Computed values

Q: What does DFT (r2SCAN) give for La6AgAu (I4/mmm)?
A: The La 5d electron count per atom (filled states) is 2.3, the EF-referenced center of mass of the occupied La 5d partial DOS is -1.08 eV, the La 4f electron count per atom (filled states) is 0.1, the EF-referenced center of mass of the occupied La 4f partial DOS is -0.89 eV, the Ag 4d electron count per atom (filled states) is 9.7 and the EF-referenced center of mass of the occupied Ag 4d partial DOS is -5.10 eV.

Task: estimate the DFT (r2SCAN) result for O6 Y3 Zr1 (R-3).
Answer: density of states effective mass for electrons 2.2 m0, Nc at 300 K 8.2e+19 per cm³, energy separation between the two lowest conduction bands 0.30 eV, mh* 1.6 m0, mdh* 1.5 m0 and effective density of states at the valence band edge at 300 K 4.7e+19 per cm³

Task: estimate the hybrid DFT (HSE06) result for Co3(PO4)2·8H2O (C2/m).
Answer: highest Co on-site moment magnitude within atom-centered spheres 2.65 μB

Task: estimate the DFT (r2SCAN) result for Na2MoO2F4 (P21/c).
Answer: Mo 4d electron count per atom (filled states) 3.2, barycentre of the filled part of the Mo 4d band referenced to the valence band edge Ev -3.80 eV, O 2p electron count per atom (filled states) 4.6, barycentre of the filled part of the O 2p band referenced to the valence band edge Ev -1.65 eV, F 2p electron count per atom (filled states) 5.6 and barycentre of the filled part of the F 2p band referenced to the valence band edge Ev -2.54 eV